compound; space group; case; functional; remark; result
isolated Bi adatom at a close-packed step edge of V(110); -; -; r2SCAN+rVV10; the adatom is metastable, as it's lower once it enters or rearranges the surface; energy at the lower step edge relative to the terrace -0.471 eV
V_Ga near the Al2SiO5/GaN(0001) interface; -; 3.5 Å inside GaN from interface 1, Al2SiO5/GaN on the (0001) Ga face; TASK; "one site in one model; a metastable level in HSE06; includes a wider rearrangement of the stack; the same calculation in HSE06 missed its lab check"; thermodynamic charge-state transition energy (+1/0) from the valence band top of GaN 1.46 eV
freestanding GeO2 thin film with (001) surfaces and 6 cation layers derived from the orthorhombic α-PbO2-type structure (Pbcn); -; hkl for a 4.3 × 5.3 × 4.8 Å cell, 2×1 in-plane cell, +5 H2O per face per 46 Å²; r2SCAN+rVV10; not checked against measurements; "effective CN in cation plane 1, numbered from the surface inward and averaged over both faces 6.0; effective CN in cation plane 2, numbered from the surface inward and averaged over both faces 6.0; effective CN in cation plane 3, numbered from the surface inward and averaged over both faces 6.0"
a-InGaZnO (In:Ga:Zn = 1:2:1); -; "O atom (of a hydroxyl; neighbours In at 2.17 Å (which has 6 O), In at 2.21 Å (6 O), In at 2.63 Å (5 O); H at 0.972 Å; 0.97 Å from the defect) at an O vacancy with two H 2.2 and 4.7 Å away (charge +2; as one H on metal and a hydroxyl; the missing O was bonded to 2 In, 1 Ga and 1 Zn; the metals nearest to the vacant site are Zn at 2.0 Å, Ga at 2.1 Å, In at 2.5 Å, In at 2.9 Å and Ga at 3.2 Å)"; DFT (r2SCAN); "not checked against measurements; a learned potential made the glass; without the cell's charged background, about 0.2 eV higher per unit of positive charge; with the core hole its sign may differ"; "initial-state contribution to the O 1s binding energy shift from the average over O atoms in the defect-free film 0.83 eV; O 1s BE shift (initial state only, same atom, defective minus pristine) 1.16 eV"
interstitial-type H defect near the boundary of non-crystalline Al2O3 on non-crystalline Si3N4; -; 2.3 Å from interface 2 in a-Si3N4, bonded to 1 N for q = +1 and to 1 Al + 1 Si for q = -1; TASK; "one site in one model; one charge is only metastable; the H stays a proton, with its electrons on the stack's own atoms; its depth differs with its charge; the same calculation in HSE06 missed its lab check"; (0/-1) charge transition level above the a-Si3N4 VBM -0.70 eV
a-InGaZnO (In:Ga:Zn = 1:4:1); -; "O atom (bonded to 2 In, 1 Ga and 1 Zn; to 1 In, 1 Ga and 1 Zn without the defect; 2.68 Å from the defect) at an O vacancy holding two H (charge +2; as one H on metal and a hydroxyl; the missing O was bonded to 1 In, 1 Ga and 2 Zn; nearest metals Zn at 1.9 Å, Zn at 2.0 Å, Ga at 2.2 Å, In at 2.4 Å and Ga at 3.5 Å)"; LAK on r2SCAN geometries; "such values missed their lab check; a learned potential made the glass; the structure isn't a minimum in HSE06; the sign means little, as η is near 1"; ¹⁷O QCC (C_Q) 3.59 MHz
an As vacancy near the interface of Al2O3 on As-terminated In0.5Ga0.5As(001); -; 3.8 Å into the In0.5Ga0.5As from interface 1, the upper As-terminated (001) face of In0.5Ga0.5As against Al2O3, at a site bonded to 2 Ga + 2 In; DFT (r2SCAN); "one site in one model; a metastable level in HSE06; includes a wider rearrangement of the stack; not converged with the cell's size; the same calculation in HSE06 missed its lab check"; thermodynamic charge-state transition energy (0/-1) from the valence band top of In0.5Ga0.5As 0.18 eV
(0001)-oriented wurtzite-phase ZnO, surface-hydroxylated to 5.6 bridging OH groups/nm²; -; "C atom (in C2H5Zn; bonded to 3 H and C) of reacted ZnEt2 (split into C2H5Zn (on O) and C2H5 (on Zn)), coverage = 0.92/nm2"; r2SCAN ΔSCF on r2SCAN+rVV10 geometries; "its lab check passed, but had no case like this; the slab has an unscreened polarization field; the slab's own field lowers the top's lines by roughly 0.2 eV against the substrate's; other products may be lower"; C 1s binding energy (referenced to the vacuum level of the adsorbate-free surface, calibrated to one measured line) 288.08 eV
initially bare c-TaN(100), with 5.2 N per nm² each exchanged for 3 Cl; -; reaction N(surface) + 3/2 Cl2(g) → 3 Cl(surface) + 1/2 N2(g), surface unit cell of 0.77 nm²; rev-vdW-DF2//r2SCAN+rVV10; "not checked against measurements; a rebuilt layer, which a real surface needn't reach; r2SCAN+rVV10's magnetism here may be an artefact; the slab may be too thin; the starting surface has a lower form"; average reaction energy from zero to this coverage -4.61 eV
3C-carborundum; F-43m; cobalt-for-silicon substitution, 3C polytype, charge -2, spin 3/2, about Td symmetry, nucleus: Co with 4 C at 2.02 Å, part of the defect and with the most spin; DD-PBE0 on HSE06 geometries; -; spin density integrated over the atom's Voronoi cell 2.292 electrons
wolfram; Pm-3n; bound vacancy–chlorine pair, lowest-energy W site, Cl coordinated by 8 W; r2SCAN+rVV10 on rescaled r2SCAN geometries; not checked against measurements; "ZPE-uncorrected E_bind(Cl_i–vacancy) with attraction taken as positive 5.71 eV; zero-point-corrected vacancy binding energy E_bind of interstitial Cl (ZPE from r2SCAN, positive when binding is favorable) 5.75 eV"
GaN(0001), with NH2 on three in four of the top Ga atoms and NH3 on the rest, after replacing 8.6 NH2 per nm² by Cl; -; removal of one surface atom as GaCl3(g), 1.05 nm² cell; rev-vdW-DF2//r2SCAN+rVV10; "not checked against measurements; an upper bound; the polar slab has an unscreened field"; lowest-energy removal cost among the sites examined, any ligands taken off the surface 4.34 eV
Si(100)-(2×1) surface made up of H–Si–Si–OH dimers with all OH groups on one side of the row; -; gain peak (mostly the Si-H stretch of SiH bonded to three Si) in the infrared difference spectrum (after less before, reacting groups only, field normal to the surface, 20 cm-1 line width) of the step O-H* + O-HfCl3* → (O)2HfCl2* + HCl (earlier: HfCl4 binds at O-H and loses Cl as HCl), 1.2 nm² supercell; r2SCAN+rVV10; "not checked against measurements; the product may have lower forms"; integrated absorption intensity A gained per cell, as for one IR line of equal height 12 km/mol
hydroxylated monoclinic HfO2(-111), with 2.3 terminal OH, 2.3 bridging OH and 2.3 H2O per nm²; -; "Si atom (in Cl4Si2; bonded to Cl and Si, and to 2 O of the surface) of reacted Si2Cl6 (split into Cl4Si2 (on O) and 2 × Cl (on Hf)), coverage 0.76 per nm²"; r2SCAN ΔSCF on r2SCAN+rVV10 geometries; "not checked against measurements; other products may be lower"; "ΔBE(Si 2p3/2) vs. Si bonded to 3 Cl and Si in Si2Cl6(g) -2.00 eV; ΔBE_initial-state(Si 2p3/2) vs. Si bonded to 3 Cl and Si in Si2Cl6(g) -0.96 eV; relaxation contribution to the Si 2p3/2 chemical shift, referenced to silicon bonded to 3 Cl and one Si in the free Si2Cl6 molecule -1.04 eV"
adsorbate-free Co(0001); -; "reaction Br* + H* → HBr (ligand's removal by adsorbed hydrogen; following HBr → Br* + H*), surface cell area 0.84 nm²"; r2SCAN+rVV10; -; "R(H-Br) in the transition-state geometry, new bond 1.45 Å; TS bond length r(H–Co), shortest of 3 bonds broken in the reaction 2.75 Å; TS bond length r(H–Co), longest of 3 bonds broken in the reaction 3.94 Å; TS bond length r(Br–Co), shortest of 3 bonds broken in the reaction 2.75 Å; TS bond length r(Br–Co), longest of 3 bonds broken in the reaction 4.01 Å; lower bound on the imaginary frequency of the transition state 145 cm⁻¹"
theta-aluminium oxide; -; complex of a gallium-for-aluminum substitution and a nitrogen-for-oxygen substitution, charge 0, spin 1/2, on the Al site with 4 O at a mean 1.77 Å and the O site with 3 Al at a mean 1.79 Å, about C1 symmetry, nucleus: Al with 5 O at 1.88 to 2.02 Å and 1 N at 1.90 Å, 1.9 Å from the atom with the most spin; DD-PBE0 on HSE06 geometries; the isotropic part lacks core polarization; "isotropic hyperfine parameter a for ²⁷Al -30.4 MHz; ²⁷Al anisotropic hyperfine constant b (A∥ = a + 2b) 0.78 MHz"
rutile tin(IV) oxide; -; beryllium-for-tin substitution, charge state -2, off-center Be, free-carrier scattering neglected, defect concentration 1×10²⁰ cm⁻³, directionally averaged; HSE06 (partly with r2SCAN force constants) + T-matrix and Boltzmann transport; "the same calculation in r2SCAN missed its lab check on dopants that give free carriers; the defect's scattering is probably a little low"; "relative decrease in lattice thermal conductivity κL at 300 K 40 %; defect contribution to the thermal resistivity at 300 K 14 m K/kW"
interstitial Al in amorphous GeSe; -; q = +1, mean over supercells; DD-PBE0 on r2SCAN geometries; "not checked against measurements; a learned potential made the glass; a lower path may be missing"; ΔE‡ for 10 Å migration from the lowest-energy site 1.71 eV
CH3OH(ads) → CH3O(ads) + H(ads) on Ru(0001) at a CH2CHCH2 precoverage of 2.9 nm⁻²; -; 1.02 nm² surface supercell; harmonic transition-state theory on r2SCAN+rVV10//rev-vdW-DF2; the same calculation in rev-vdW-DF2 missed its lab check on clean surfaces' barriers; "log10 of the forward rate coefficient in s⁻¹ at 200 °C 7.8; log10 of the forward rate coefficient in s⁻¹ at 300 °C 8.4; log10 of the forward rate coefficient in s⁻¹ at 400 °C 8.8; log₁₀(k_−1/s⁻¹), reverse step, per site with θ = 1 for each reacting adsorbate, T = 300 °C 1.0"
β-Si3N4(0001) with 6.0 NH2 and 6.0 NH per nm², then modified (NH2 replaced by F: 0.7 per nm²); -; recoil ejection of SiF from the surface, one run with SiF recoiling as a unit at an initial 21.81 eV along the outward normal, bound to the surface by 3 Si–N bonds, its Si starting 2.32 Å below the uppermost atom, 1.50 nm² supercell at 0 K; r2SCAN molecular dynamics; -; "sphere-integrated magnetic moment on the SiF fragment after 62.81 fs 0.01 μ_B; sphere-integrated magnetic moment on the SiF fragment after 82.31 fs 0.13 μ_B; sphere-integrated magnetic moment on the SiF fragment after 110.78 fs 0.30 μ_B; sphere-integrated magnetic moment on the SiF fragment after 145.65 fs 0.28 μ_B"
Si0.5Ge0.5 (100) (2×1) dimer-reconstructed surface, one H per dimer atom, with 0.8 extra O/nm²; -; recoil ejection of SiHO from the surface, kick along the outward normal to the group SiHO as a whole with ligands that it shared with its neighbours, which has 1 Si-Si, 1 Si-Ge and 1 O-Si bonds to the surface and whose Si lies 1.38 Å below the highest atom, 1.22 nm² cell at 0 K, one trajectory after a recoil of 10.59 eV; r2SCAN molecular dynamics; -; "potential energy change ΔV at 8.12 fs along the trajectory 1.70 eV; potential energy change ΔV at 17.01 fs along the trajectory 4.01 eV; potential energy change ΔV at 27.51 fs along the trajectory 5.66 eV; potential energy change ΔV at 41.01 fs along the trajectory 6.36 eV; potential energy change ΔV at 54.51 fs along the trajectory 6.58 eV; potential energy change ΔV at 71.01 fs along the trajectory 6.69 eV"
clean (100) surface of copper; -; "Si atom (in H8NSi3; bonded to 3 H and N) of reacted trisilylamine (split into H8NSi3 (on Cu) and H (on Cu)), coverage = 0.99/nm2"; RPBE ΔSCF on r2SCAN+rVV10 geometries; "its lab check passed, but had no case like this; other products may be lower"; BE(Si 2p3/2) relative to the Fermi edge with single-line experimental calibration 101.06 eV
amorphous In-Ga-O with In:Ga = 2:1; -; "In atom (bonded to 6 O; to 5 O without the defect; 2.65 Å from the defect) at interstitial H (charge -1; as a hydroxyl; nearest metals In at 2.5 Å, Ga at 2.6 Å, In at 2.6 Å, In at 2.7 Å and In at 3.3 Å)"; HSE06 on r2SCAN geometries; "such values missed their lab check, which had only other elements; a learned potential made the glass; metals trap two of the electrons, and in HSE06 such forms are almost never as stable as charge +1"; C_Q(¹¹⁵In) -176 MHz
a Si vacancy near the interface of Si4O5N2 on Si(001); -; 3.4 Å into the Si from interface 1, at a site bonded to 4 Si; hybrid DFT (HSE06); "one site in one model; a nearby site is lower; a lower state of another sort isn't counted; not converged with the cell's size; this method missed its lab check; includes rebonding"; "vertical transition level relative to the Si valence band maximum, q = -1 → -2 1.45 eV; structural relaxation energy after vertical charging, q = -1 to q = -2 0.32 eV; vertical transition level relative to the Si valence band maximum, q = -2 → -1 0.88 eV; structural relaxation energy after vertical charging, q = -2 to q = -1 0.25 eV; mass-weighted atomic displacement on charge capture or emission, ΔQ (-1/-2) 2.2 amu^½ Å"
cation-codoped polar orthorhombic Hf0.5Zr0.5O2 containing Zn (3.12% of cation sites) and W (3.12% of cation sites); -; σ = 0, single SQS configuration, Hf15Zr15ZnWO64; DFT-PBEsol; not checked against measurements; calculated band-gap energy (counting any defect levels) 2.48 eV
clean (100) face of germanium with p(2×2)-ordered buckled dimers; -; "band of the umbrella of CH3 bonded to N (mixed with the antisymmetric deformation of CH3 bonded to N; 8 modes per cell) at the reacting site after the step Hf(NMe2)4 → Hf(NMe2)3* + NMe2*, 1.3 nm² supercell"; DFT-PBEsol; "not checked against measurements; another conformer than in r2SCAN+rVV10; the product may have lower forms; rough, from few k-points"; in-plane IR intensity per cell (x + y) 290 km/mol
a-InGaZnO (In:Ga:Zn = 3:1:1); -; "In atom (bonded to 5 O; to 6 O without the defect; 2.79 Å from the defect) at an O vacancy (charge 0; the missing O was bonded to 4 In; nearest metals In at 1.8 Å, In at 1.9 Å, In at 2.3 Å, In at 2.8 Å and Zn at 3.8 Å)"; DFT (r2SCAN); "not checked against measurements; a learned potential made the glass; the structure isn't a minimum in HSE06; includes a lasting rearrangement of the glass; with the core hole its sign may differ"; "initial-state contribution to the In 1s binding energy shift from the average over In atoms in the defect-free film 0.40 eV; In 1s BE shift (initial state only, same atom, defective minus pristine) 0.17 eV"
rhombohedral LaAlO3; R-3c; N on O's site, net spin 1 μB at charge +2 and 2 μB at charge +1, in a metastable form at charge +1; DD-r2SCAN; one charge is never the lowest (negative U); "mass-weighted structural difference ΔQ = (Σ mi ΔR_i²)^½ between charge states +2 and +1 4.90 amu^½ Å; largest atom displacement on changing charge state, +2/+1 0.42 Å"
bilayer of H-WSeTe (Se-W-Te from the bottom) on H-WSeTe (Te-W-Se from the bottom) in AbA BaB stacking; -; sites labeled bottom to top, uppercase for anions and lowercase for cations; optB86b-vdW; not checked against measurements; "interlayer C-mode frequency (rigid-layer approximation) 13.8 cm⁻¹; out-of-plane rigid-layer mode frequency 25.4 cm⁻¹"
first intermediate in the aqueous cleavage of the Si-O bond of SiF3-OAl(OH)2(H2O) (a cluster model of a silicate of Al) by HF; -; "3 further explicit waters, etchant at 1 mol/L, associative path; at this point: adduct"; B3LYP-D4/C-PCM; -; r(Si–O_leaving) 1.595 Å
B at the coincidence interface of Cu(111) with Ta-terminated trigonal Ta2N(0001); -; one solute atom per 0.72 nm², matched at 13:9 surface cells, rotated by 13.9°, Ta2N strained by -1.2% and -1.2%; DFT (r2SCAN); "this method missed its lab check; an idealized interface, with no sites tried inside the Ta2N; the conductor would break within itself first"; "solute-induced change in the work of separation per solute atom in the Rice-Wang model, solute on the Cu side after fracture (negative = embrittling) 1.22 eV; ΔW_sep per unit area, solute staying with the Cu slab on separation 0.27 J/m²"
SiH2I* on Si-terminated tetragonal WSi2(112) with I* preadsorbed at 5.6 nm⁻²; -; 1.24 nm² surface supercell; RPBE//rev-vdW-DF2; "the same calculation in rev-vdW-DF2 missed its lab check on clean surfaces; the surface itself rearranges; the layer rearranges into a higher form than its reference, and a lower one may exist; an adsorbed state may be short-lived; the layer has a lower arrangement that the search missed; may include a further rebuilding of the surface"; "ΔE_form with SiH4, HI and H2 gases as the energy reference 0.75 eV; ΔΔE_ads vs. clean surface (positive = weaker binding) 1.91 eV"